crystal  space group  case  method  remark  result
a-InGaZnO$_4$ model prepared by cooling at 270 K/ps  -  O atom (bonded to 2 In, 1 Ga and 1 Zn at 1.81 to 2.37 Å), melt-quench model no. 5, without defects  r2SCAN with semicore states  such values missed their lab check; a learned potential made the glass  ¹⁷O NMR quadrupolar coupling parameter C_Q -4.79 MHz
initially unpassivated molybdenum (110) surface with fluorine adsorbed to an areal density of 7.2 atoms/nm²  -  surface area of 0.84 nm² per cell  rev-vdW-DF2//r2SCAN+rVV10  r2SCAN+rVV10 missed its lab check on level shifts  vacuum level relative to the Fermi level 5.07 eV; shift in work function (ΔΦ) caused by the surface modification 0.29 eV
Ti(NMe2)4 adsorbed on bare NiAl(110)  -  coverage 1.08 per nm², intact  r2SCAN+rVV10  this method missed its lab check  ΔE$_{ads}$ (negative means binding) -1.77 eV
gas-phase reaction Ru(EtCp)(dmpd) + Si(OH)(NH2)3 → Ru(OSi(NH2)3)(dmpd) + EtCpH  -  second reactant: a molecular model of a silanol on nitride; surface modeled: silicon nitride; EtCpH: 1-ethylcyclopentadiene, dmpd: 2,4-dimethylpentadienyl  PW6B95-D3(BJ)//ωB97X-D3(BJ)  not checked against measurements; the saddle lies below the separated products; another of the model's groups binds in the highest saddle, which may lie too low; part of the path wasn't followed, so the barrier may be higher  H(TS) − H(separated reactants) at 298 K on the singlet (S = 0) surface 126.5 kJ mol⁻¹
C2H6 adsorbed on bare InP(110)  -  coverage 0.68 per nm², intact  HSE06-D3//r2SCAN+rVV10  the same calculation in r2SCAN+rVV10 missed its lab check  ΔE$_{ads}$ (negative means binding) -0.37 eV
polar o-ZrO$_2$ co-doped on the cation sublattice with Y (6.25%) and Ta (6.25%)  -  film constrained in plane to the (001) net of the polar phase, biaxially strained by +2%, own lowest-energy orientation, alloy modeled by one Zr$_{28}$Y$_2$Ta$_2$O$_{64}$ SQS  PBEsol  not checked against measurements  ΔE relative to the polar Pca2_1 film -10.1 meV per formula unit
cubic In$_2$O$_3$  -  oxygen monovacancy (V_O), charge state 0, defect concentration 1×10²⁰ cm⁻³, T = 300 K, within the RTA  r2SCAN + T-matrix and Boltzmann transport  this method missed its lab check; a lower structure may have been missed; this charge state may not be the stable one  frequency below which phonons carry 50% of the heat 1.2 THz; Λ$_{ph}$ at 50% cumulative κ$_{ph}$ 170 nm
diamond cubic Si  Fd-3m  Zn on Si's site next to a vacancy of Si, in its lowest form at each charge  DD-r2SCAN  -  (0/-1) acceptor level above the valence band 0.71 eV; pressure coefficient of the (0/-1) transition level relative to the valence band maximum 0 meV/GPa; d[E$_C$ − ε(0/-1)]/dP -17 meV/GPa